1. amorphous InGaZnO<sub>4</sub>, O atom (bonded to 2 In and 2 Zn; 3.55 Å from the defect) at an O vacancy holding two H (charge +2; as one H on metal and a hydroxyl; the missing O was bonded to 3 In and 1 Zn; nearest metals In at 2.0 Å, In at 2.3 Å, In at 2.4 Å, Zn at 2.4 Å and Zn at 3.0 Å): r2SCAN meta-GGA (remark: not checked against measurements; a learned potential made the glass; without the cell's charged background, about 0.2 eV higher per unit of positive charge; with the core hole its sign may differ) O 1s binding energy shift in the initial-state approximation, relative to the O mean in the pristine film -0.46 eV, O 1s binding energy shift in the initial-state approximation, relative to the same atom without the defect 0.07 eV
2. surface reaction SiHN(C(CH<sub>3</sub>)(NCH<sub>3</sub>))(CH<sub>3</sub>)(ads) → SiN(C(CH<sub>3</sub>)(NCH<sub>3</sub>))(CH<sub>3</sub>)(ads) + H(ads) on CoSi(100) (Co/Si termination): r2SCAN+rVV10//rev-vdW-DF2 (remark: not checked against measurements; the slab's lower magnetic state isn't used) reaction energy for separately adsorbed reactants and products 0.33 eV
3. an adlayer of NH on Si-terminated NiSi2(111), 1.15 nm² cell: optB88-vdW//rev-vdW-DF2 (remark: not checked against measurements; the surface itself rearranges) E<sub>form</sub> per adsorbate (mean, 12.2 nm⁻², reference states NH<sub>3</sub>(g), H<sub>2</sub>(g)) 0.01 eV
4. Si<sub>2</sub> adsorbed on the Ir(211) surface: rev-vdW-DF2 (remark: this method missed its lab check; some starts fell apart, so it may be short-lived) formation energy w.r.t. SiH<sub>4</sub>(g) + H<sub>2</sub>(g) -3.55 eV
5. amorphous Si3N4 with 4.3 NH2 and 4.3 NH per nm², (cyclopentadienyl)tris(dimethylamido)hafnium adsorbed on a full inhibitor layer of butyltrihydroxysilane (bound by Si(nBu)(OH)3 + NH2* → SiC4H11O3* + NH3; 3.4 per nm²), less one molecule per cell,, 1.16 nm² cell, gas at 10 Pa: transition-state theory on r2SCAN+rVV10 (remark: not checked against measurements; one patch of a glass that a learned potential made; the reference layer relaxed to a lower form; the slab has a lower form; with estimated vibrations) log10 of the equilibrium fractional coverage by the intact molecule at 250 °C, ignoring reactions -5.3
6. AlN in P63mc, ordered alloy with B on 1 of 6 Al sites, wurtzite structure, neutral Al5BN6 cell of symmetry P31m: RPBE average lattice constant a (per host unit cell) 3.061 Å, mean cell parameter c, normalised to the host cell 4.890 Å
7. homogeneous gas reaction MoO<sub>2</sub>Br<sub>2</sub> + SiCl<sub>3</sub> → MoO<sub>2</sub>Br + SiBrCl<sub>3</sub> (abstraction route): r2SCAN-D4//ωB97X-D3(BJ) (remark: the same calculation in ωB97M-V missed its lab check on transition metals' reaction enthalpies) enthalpy change from reactants to products at 298 K -3.2 kJ mol⁻¹
8. the gas-phase dissociative electron attachment e⁻ + V(O)H → VH⁻ + O: B2GP-PLYP-D3(BJ)//ωB97X-D3(BJ) (remark: not checked against measurements) thermochemical reaction threshold ΔE(0 K) 6.02 eV
9. Cu2O(100) with 5.6 bridging OH per nm² (a model of copper's native oxide), reaction C3H9Si* + H2O → C3H10OSi + H* at a full inhibitor layer of (dimethylamino)trimethylsilane (bound by SiMe3(NMe2) + H* → SiC3H9* + C2H7N; 2.8 per nm²), 1.43 nm² cell, gas at 10 Pa: transition-state theory on HSE06-D3(BJ)//r2SCAN+rVV10 (remark: r2SCAN+rVV10 missed its lab check on layers' densities and losses; with estimated vibrations) log k (base 10, k in s⁻¹) for the surface reaction from the adsorbed state at 250 °C 2.2
10. third transition state in the aqueous oxidation of the Si-H bond of Si(NH2)3-H (a cluster model of hydrogen-rich nitride or polysilazane) by H2O2, 3 further explicit waters, etchant at 1 mol/L, multistep oxidation; at this point: Si-O forms: ωB97M-V/SMD//B3LYP-D4 Wiberg index of the scissile Si–H bond to the leaving group 0.79, IAO partial charge of the central Si 1.47 e, IAO atomic charge on the departing H atom -0.25 e, Wiberg bond index (WBI) for the incipient Si–O bond 0.19
11. H interstitial in 3:2:1 (In:Ga:Zn) amorphous In-Ga-Zn oxide, number of atoms: 174, sample index: 5, Fermi level: CBM, reference: ½H<sub>2</sub>: HISS (remark: a learned potential made the glass; the activation energy is too high, to judge by measurements) E<sub>f</sub> + E<sub>m</sub> (lowest formation energy, long-range migration barrier), q = +1 0.60 eV
12. α-Al2O3 in R-3c, Ge on Al's site next to a vacancy of O, charge -2, spin 1/2, about C1 symmetry, nucleus: Al with 5 O at 1.84 to 2.03 Å, 2.68 Å from the atom with the most spin: DD-PBE0 on HSE06 geometries quadrupole coupling constant C<sub>Q</sub>(²⁷Al) -4.86 MHz, ∫(ρ↑ − ρ↓) dV over the atom's Voronoi cell 0.056 electrons
13. isolated neutral Zn–Ge atom pair, lowest-lying state found, measured from the free-atom dissociation limit: scalar-relativistic ωB97M-V (remark: not checked against measurements) interaction potential at an internuclear distance of 2 Å 0.327 eV, interaction potential at an internuclear distance of 2.2 Å -0.394 eV
14. an O vacancy in amorphous In-Zn oxide (In:Zn = 1:5), mean over 8 sites with 4 Zn around the O site, Fermi level at the conduction band minimum, against ½O2: HSE06 hybrid DFT (remark: a learned potential made the glass; not checked against measurements; some of its traps are shallow in r2SCAN, and may ionise in a larger cell) defect formation energy E^f[X^q] for q = 0 3.55 eV
15. Sc at the Σ11 (113)[1-10] symmetric tilt grain boundary in fcc Cu, substituting for Cu, 1.18 solute atoms per nm²: r2SCAN + Landauer transport (remark: this method missed its lab check on pure metals' clean boundaries; may not be converged) impurity-induced excess boundary resistance (resistance × area) 0.0966 fΩ m², specific resistance 0.162 fΩ m², mean probability of electron backscattering at the interface 15.5 %, Landauer–Büttiker conductance per unit area 0.9585 ×10¹⁵ S/m²
16. wurtzite GaN in P6<sub>3</sub>mc, complex of interstitial N and a P substitutional on N, charge state +1: r2SCAN meta-GGA net atomic charge from Bader analysis for one Ga atom 1.1 Å from the center of the defect 1.30 e, net atomic charge from Bader analysis for one N atom 2.1 Å from the center of the defect -1.73 e, N QTAIM charge (single atom, 2.2 Å from the defect centre, lower-valued of 2 site types there) -1.77 e, N QTAIM charge (single atom, 2.2 Å from the defect centre, higher-valued of 2 site types there) -1.59 e, net atomic charge from Bader analysis for one N atom 2.4 Å from the center of the defect -1.60 e, net atomic charge from Bader analysis for one Ga atom 2.9 Å from the center of the defect 1.63 e
17. interstitial O in a stack of monoclinic HfO2(001) between TaC(001) electrodes, 3.9 Å inside the electrode from interface 2, 7.5×10¹³ per cm²: r2SCAN meta-GGA (remark: one site in one model; only its sign was checked against measurements) change in n-type Schottky barrier height, ΔSBH_n (positive with rising EWF) -0.01 eV
18. bare Ru(0001) slab, reaction Ru(chd)(CO)3 → C9H7O3Ru* + H* (by C-H scission; Ru(chd)(CO)3 = tricarbonyl(1,3-cyclohexadiene)ruthenium) at a full inhibitor layer of acetylacetone (enol) (bound by Hacac → C5H7O2* + ½ H2; 2.5 per nm²), 1.57 nm² supercell: r2SCAN+rVV10 (remark: the inhibitors move aside, over an unknown barrier) transition-state C–H distance (reacting atoms) 1.63 Å, transition-state H–Ru distance (reacting atoms) 2.32 Å, transition-state C–Ru distance (reacting atoms) 2.36 Å
19. Sb-doped 4H-SiC (P6₃mc, 1.0×10²¹ cm⁻³, 2.08% of C sites substituted), neutral impurity under periodic boundary conditions, hexagonal-layer site surrounded by 4 Si, site-symmetry group 3m, cell held at the undoped r2SCAN lattice, without spin-orbit coupling: LAK on r2SCAN geometries (remark: not checked against measurements; another form is close in energy, and other methods may prefer it) Fermi level position above the conduction band edge of the undoped host in the rigid-band approximation (RBA) at the same electron count 0.324 eV, DOS at the Fermi level in the rigid-band approximation (undoped host, same electron density) 6.7e+21 per eV per cm³
20. non-crystalline In–Ga–Zn oxide with [In]:[Ga]:[Zn] = 1:1:4, Ga atom (bonded to 4 O at 1.81 to 1.96 Å), undefected host, quenched structure no. 4: HSE06 on r2SCAN geometries (remark: such values missed their lab check; a learned potential made the glass) ⁷¹Ga quadrupolar coupling constant C_Q -25.2 MHz
21. non-crystalline In–Ga–Zn oxide with [In]:[Ga]:[Zn] = 1:4:1, O atom (bonded to 2 In and 1 Ga; 3.02 Å from the defect) at interstitial H (charge +1; as a hydroxyl; nearest metals Ga at 2.5 Å, In at 2.7 Å, Ga at 2.8 Å, In at 3.1 Å and Ga at 3.2 Å): r2SCAN meta-GGA (remark: not checked against measurements; a learned potential made the glass; without the cell's charged background, about 0.2 eV higher per unit of positive charge; with the core hole its sign may differ) O 1s binding energy shift in the initial-state approximation, relative to the O mean in the pristine film -0.63 eV, O 1s binding energy shift in the initial-state approximation, relative to the same atom without the defect 0.04 eV
22. diamond cubic Si in Fd-3m, Ga on Si's site next to Ga on Si's site, in its lowest form at each charge: HSE06 hybrid DFT (remark: the pair may not be bound) (2-/-) CTL above the VBM 0.91 eV, pressure coefficient of ε(-1/-2) − E<sub>V</sub> -5 meV/GPa, rate of change with pressure of E<sub>C</sub> − E<sub>T</sub> for the (-1/-2) level -12 meV/GPa
23. gaseous SnBr2I, name: dibromoiodotin: B2GP-PLYP-D3(BJ)//ωB97X-D3(BJ) (remark: not checked against measurements) vertical ionisation energy (VIE) 8.67 eV, adiabatic ionization energy (AIE) 8.01 eV, adiabatic electron affinity (AEA) 3.98 eV
24. a shorted capacitor of wurtzite AlN (0001) between Ni(111) electrodes, 8 cation planes thick, fcc Ni strained to fit the film, abrupt single-domain model: PBEsol on r2SCAN+rVV10 geometries (remark: the same calculation in HSE06 missed its lab check) n-type Schottky barrier with polarisation pointing away from the interface 2.44 eV, electron Schottky barrier height with polarization pointing toward the interface 2.67 eV, p-type Schottky barrier with polarisation pointing away from the interface 1.79 eV, p-type Schottky barrier with polarisation pointing towards the interface 1.56 eV
25. tetragonal PbZr<sub>0.5</sub>Ti<sub>0.5</sub>O<sub>3</sub>(001) film (space group P4mm) between two short-circuited SrO-terminated SrIrO<sub>3</sub>(001) electrodes, 17 cation planes thick, ending in (Zr,Ti)O2, ordered alloy, cubic perovskite SrIrO3 strained to fit the film, abrupt single-domain model: LDA on r2SCAN+rVV10 geometries (remark: the same calculation in r2SCAN+rVV10 missed its lab check; sensitive to spin; a band edge is near the Fermi level in r2SCAN+rVV10, so carriers may spill into the film; includes any change in the interface's bonding) n-type SBH difference between polarization states (away from minus toward the electrode) 1.92 eV
26. Re(0001) with 1.0 Br per nm² on its terrace, etch step *ReBr + *Br → ReBr2(g) (the Re is an adatom, and takes Br from the terrace), 1.05 nm² cell: rev-vdW-DF2//r2SCAN+rVV10 (remark: not checked against measurements) energy of reaction to the adsorbed products, desorption energy not included 0.20 eV
27. isolated neutral F–Si atom pair, lowest-lying state found, measured from the free-atom dissociation limit: scalar-relativistic MP2 (remark: not checked against measurements) interaction potential at an internuclear distance of 0.35 Å 860.1 eV, interaction potential at an internuclear distance of 0.4 Å 608.3 eV, interaction potential at an internuclear distance of 0.45 Å 444.4 eV, interaction potential at an internuclear distance of 0.5 Å 335.1 eV, interaction potential at an internuclear distance of 0.6 Å 207.5 eV, interaction potential at an internuclear distance of 0.7 Å 131.7 eV
28. Rh in Fm-3m, Ru on Rh's site next to a vacancy of Rh, in the lowest form on its migration path: RPBE (remark: a rival form or path lies close; the same calculation in PBEsol missed its lab check) relaxation volume ΔV<sub>rel</sub> -5.3 Å^3
29. hydroxylated monoclinic HfO2(-111), with 2.3 terminal OH and 2.3 bridging OH per nm², C atom (bonded to 3 H and C; one of 2 alike) of intact adsorbed acetone, coverage 0.76 per nm²: r2SCAN on r2SCAN+rVV10 geometries (remark: a bond of the surface opens) Bader charge on C in the ground state 0.04 e, QTAIM charge of C in the presence of the core hole, including the hole's charge -1.11 e, Bader electrons gained by the adsorbate upon core-hole creation (overestimates the charge transfer) 0.17, initial-state C 1s CLS range over like atoms (max − min) 0.21 eV
30. O_Al in Al<sub>3</sub>Sc(111) (Al/Sc-terminated, site depth 4.9 Å), relaxed O position: off-site: rev-vdW-DF2 perpendicular height of oxygen measured from the outermost atoms of the clean surface -3.59 Å, O displacement from the ideal lattice site 2.25 Å, distance between O and the closest Al atom 1.96 Å, distance between O and the closest Sc atom 2.14 Å, Bader charge on O -1.77 e, maximum host-atom displacement 0.17 Å
31. perovskite BaTiO3 with 5 Ca for Ba in 8 formula units, one quasi-random cell, stress-free, space group Pmm2, pseudocubic axes a ≤ b ≤ c: r2SCAN+rVV10 (remark: not checked against measurements) a 3.857 Å, lattice parameter b 3.864 Å, unit cell parameter c 3.996 Å, volume per f.u. 59.56 Å^3
32. an adlayer of atomic Cl on Mo(110), 1.12 nm² cell: optB88-vdW//rev-vdW-DF2 (remark: at best metastable in rev-vdW-DF2; a forced packing, past saturation) E<sub>form</sub> per adsorbate (mean, 14.3 nm⁻², Cl<sub>2</sub>(g) reference) -1.68 eV